Calculated properties

formula & space group & functional & remark & result \\
\hline
monoclinic silver(II) oxide & - & r²SCAN with spin–orbit coupling & The undoped crystal's own electrons and holes change the coefficient by 10 μV/K or more up to 10¹⁹ per cm³ at 300 K, up to 10²⁰ at 600 K and up to 10²¹ at 900 K, and the second set's often at heavier doping and lower temperature too. Those values, of which some even have their sign reversed, hang on the gap, and on giving electrons and holes the same relaxation time. r2SCAN usually makes a gap too narrow. HSE06 gives these bands a gap of 0.84 eV & intrinsic σ/τ at room temperature 0.28 ×10¹⁸ per Ω m s; intrinsic σ/τ at 600 K 3.8 ×10¹⁸ per Ω m s; intrinsic σ/τ at 900 K 11 ×10¹⁸ per Ω m s \\
ordered GeSe$_{0.5}$S$_{0.5}$ & No. 11 & r²SCAN with spin–orbit coupling & The undoped crystal's own electrons and holes change the coefficient by 10 μV/K or more up to 10¹⁸ per cm³ at 900 K, and the second set's often at heavier doping and lower temperature too. Those values hang on the gap, and on giving electrons and holes the same relaxation time. r2SCAN usually makes a gap too narrow. HSE06 gives these bands a gap of 1.52 eV & intrinsic σ/τ at 600 K 9.8e-05 ×10¹⁸ per Ω m s; intrinsic σ/τ at 900 K 0.0099 ×10¹⁸ per Ω m s \\
sodium bismuthide & No. 225 & r²SCAN with spin–orbit coupling & The undoped crystal's own electrons and holes change the coefficient by 10 μV/K or more up to 10¹⁹ per cm³ at 300 K, up to 10²⁰ at 600 K and up to 10²⁰ at 900 K, and the second set's often at heavier doping and lower temperature too. Those values, of which some even have their sign reversed, hang on the gap, and on giving electrons and holes the same relaxation time. r2SCAN can close a real gap. HSE06 gives these bands no gap & intrinsic σ/τ at room temperature 0.60 ×10¹⁸ per Ω m s; intrinsic σ/τ at 600 K 1.6 ×10¹⁸ per Ω m s; intrinsic σ/τ at 900 K 3.1 ×10¹⁸ per Ω m s \\
ZrGeTeSe$_3$ & No. 36 & r²SCAN with spin–orbit coupling & The undoped crystal's own electrons and holes change the coefficient by 10 μV/K or more up to 10¹⁸ per cm³ at 600 K and up to 10¹⁹ at 900 K, and the second set's often at heavier doping and lower temperature too. Those values hang on the gap, and on giving electrons and holes the same relaxation time. r2SCAN usually makes a gap too narrow. HSE06 gives these bands a gap of 0.86 eV & undoped electrical conductivity over relaxation time along the a axis at room temperature 3.6e-05 ×10¹⁸ per Ω m s; undoped electrical conductivity over relaxation time along the a axis at 600 K 0.024 ×10¹⁸ per Ω m s; undoped electrical conductivity over relaxation time along the a axis at 900 K 0.28 ×10¹⁸ per Ω m s; σ$_{bb}$/τ at zero doping and T = 300 K 2.8e-05 ×10¹⁸ per Ω m s; σ$_{bb}$/τ at zero doping and T = 600 K 0.016 ×10¹⁸ per Ω m s; σ$_{bb}$/τ at zero doping and T = 900 K 0.16 ×10¹⁸ per Ω m s \\
2-manganese tetraphosphide & No. 2 & r²SCAN with spin–orbit coupling & The undoped crystal's own electrons and holes change the coefficient by 10 μV/K or more up to 10¹⁸ per cm³ at 600 K and up to 10²⁰ at 900 K, and the second set's often at heavier doping and lower temperature too. Those values, of which some even have their sign reversed, hang on the gap, and on giving electrons and holes the same relaxation time. r2SCAN usually makes a gap too narrow. HSE06 gives these bands a gap of 1.52 eV & electrical conductivity divided by relaxation time (undoped, third-best conducting axis, 300 K) 6e-06 ×10¹⁸ per Ω m s; electrical conductivity divided by relaxation time (undoped, third-best conducting axis, 600 K) 0.011 ×10¹⁸ per Ω m s; electrical conductivity divided by relaxation time (undoped, third-best conducting axis, 900 K) 0.21 ×10¹⁸ per Ω m s \\
Ag$_3$PSe$_4$ & No. 31 & HSE06 with spin–orbit coupling & - & intrinsic σ/τ at 900 K 0.0014 ×10¹⁸ per Ω m s \\
Ba$_3$SrBi$_2$O$_9$ & No. 164 & r²SCAN with spin–orbit coupling & The undoped crystal's own electrons and holes change the coefficient by 10 μV/K or more up to 10¹⁸ per cm³ at 600 K and up to 10²⁰ at 900 K, and the second set's often at heavier doping and lower temperature too. Those values, of which some even have their sign reversed, hang on the gap, and on giving electrons and holes the same relaxation time. r2SCAN usually makes a gap too narrow & intrinsic σ/τ at 600 K 0.020 ×10¹⁸ per Ω m s; intrinsic σ/τ at 900 K 0.30 ×10¹⁸ per Ω m s \\
ScInSe$_2$ & No. 166 & r²SCAN with spin–orbit coupling & The undoped crystal's own electrons and holes change the coefficient by 10 μV/K or more up to 10¹⁹ per cm³ at 600 K and up to 10¹⁹ at 900 K, and the second set's often at heavier doping and lower temperature too. Those values hang on the gap, and on giving electrons and holes the same relaxation time. r2SCAN usually makes a gap too narrow. HSE06 gives these bands a gap of 0.44 eV & intrinsic σ/τ at room temperature 0.029 ×10¹⁸ per Ω m s; intrinsic σ/τ at 600 K 0.79 ×10¹⁸ per Ω m s; intrinsic σ/τ at 900 K 2.8 ×10¹⁸ per Ω m s \\
Ag3Cu3P2S8 & P1 & r²SCAN with spin–orbit coupling & - & intrinsic σ/τ at 900 K 0.00055 ×10¹⁸ per Ω m s \\
CuGaTeSe & No. 24 & HSE06 with spin–orbit coupling & - & intrinsic σ/τ at 600 K 6.8e-05 ×10¹⁸ per Ω m s; intrinsic σ/τ at 900 K 0.0045 ×10¹⁸ per Ω m s \\
Bi$_2$AsS$_2$ & No. 12 & r²SCAN with spin–orbit coupling & The undoped crystal's own electrons and holes change the coefficient by 10 μV/K or more up to 10¹⁹ per cm³ at 300 K, up to 10¹⁹ at 600 K and up to 10²⁰ at 900 K, and the second set's often at heavier doping and lower temperature too. Those values, of which some even have their sign reversed, hang on the gap, and on giving electrons and holes the same relaxation time. r2SCAN usually makes a gap too narrow. HSE06 gives these bands a gap of 0.12 eV & intrinsic σ/τ at room temperature 0.54 ×10¹⁸ per Ω m s; intrinsic σ/τ at 600 K 2.2 ×10¹⁸ per Ω m s; intrinsic σ/τ at 900 K 4.4 ×10¹⁸ per Ω m s \\
CaIr$_2$P$_2$ & No. 154 & r²SCAN with spin–orbit coupling & The undoped crystal's own electrons and holes change the coefficient by 10 μV/K or more up to 10¹⁸ per cm³ at 300 K, up to 10²⁰ at 600 K and up to 10²⁰ at 900 K, and the second set's often at heavier doping and lower temperature too. Those values, of which some even have their sign reversed, hang on the gap, and on giving electrons and holes the same relaxation time. r2SCAN usually makes a gap too narrow. HSE06 gives these bands a gap of 0.57 eV & intrinsic σ/τ at room temperature 0.0064 ×10¹⁸ per Ω m s; intrinsic σ/τ at 600 K 0.48 ×10¹⁸ per Ω m s; intrinsic σ/τ at 900 K 2.5 ×10¹⁸ per Ω m s \\
HgGeS & No. 156 & r²SCAN with spin–orbit coupling & The undoped crystal's own electrons and holes change the coefficient by 10 μV/K or more up to 10¹⁸ per cm³ at 600 K and up to 10¹⁹ at 900 K, and the second set's often at heavier doping and lower temperature too. Those values hang on the gap, and on giving electrons and holes the same relaxation time. r2SCAN usually makes a gap too narrow. HSE06 gives these bands a gap of 0.94 eV & intrinsic σ/τ at 600 K 0.013 ×10¹⁸ per Ω m s; intrinsic σ/τ at 900 K 0.25 ×10¹⁸ per Ω m s \\
silver indium telluride & No. 33 & r²SCAN with spin–orbit coupling & The undoped crystal's own electrons and holes change the coefficient by 10 μV/K or more up to 10¹⁸ per cm³ at 600 K and up to 10¹⁹ at 900 K, and the second set's often at heavier doping and lower temperature too. Those values, of which some even have their sign reversed, hang on the gap, and on giving electrons and holes the same relaxation time. r2SCAN usually makes a gap too narrow. HSE06 gives these bands a gap of 0.85 eV & intrinsic c-axis conductivity normalised by the relaxation time τ at room temperature 7.9e-05 ×10¹⁸ per Ω m s; intrinsic c-axis conductivity normalised by the relaxation time τ at 600 K 0.026 ×10¹⁸ per Ω m s; intrinsic c-axis conductivity normalised by the relaxation time τ at 900 K 0.22 ×10¹⁸ per Ω m s \\
AuS & C2/m & r²SCAN with spin–orbit coupling & The undoped crystal's own electrons and holes change the coefficient by 10 μV/K or more up to 10¹⁸ per cm³ at 600 K and up to 10¹⁹ at 900 K, and the second set's often at heavier doping and lower temperature too. Those values, of which some even have their sign reversed, hang on the gap, and on giving electrons and holes the same relaxation time. r2SCAN usually makes a gap too narrow. HSE06 gives these bands a gap of 1.00 eV & intrinsic σ/τ at room temperature 7.1e-05 ×10¹⁸ per Ω m s; intrinsic σ/τ at 600 K 0.049 ×10¹⁸ per Ω m s; intrinsic σ/τ at 900 K 0.56 ×10¹⁸ per Ω m s \\
lanthanum diphosphide & No. 9 & r²SCAN with spin–orbit coupling & The undoped crystal's own electrons and holes change the coefficient by 10 μV/K or more up to 10¹⁸ per cm³ at 600 K and up to 10¹⁹ at 900 K, and the second set's often at heavier doping and lower temperature too. Those values, of which some even have their sign reversed, hang on the gap, and on giving electrons and holes the same relaxation time. r2SCAN usually makes a gap too narrow. HSE06 gives these bands a gap of 1.02 eV & intrinsic σ/τ at 600 K 0.0031 ×10¹⁸ per Ω m s; intrinsic σ/τ at 900 K 0.063 ×10¹⁸ per Ω m s \\